Simulation summary

* 4H-SiC [P63mc], Mo on Si's site, 4H polytype, quasi-cubic (k) Si site, charge +2, no free-carrier scattering, 1e20 defects/cm³, 300 K, relaxation-time approximation: PBEsol (partly with r2SCAN force constants) + T-matrix and Boltzmann transport (remark: the same calculation in r2SCAN missed its lab check on dopants that give free carriers; the defect's scattering is probably a little low; from a small supercell, whose images affect the defect strongly) phonon frequency at 50% cumulative lattice thermal conductivity 2.5 THz, cutoff phonon mean free path for 50% accumulation of κ_lat 1400 nm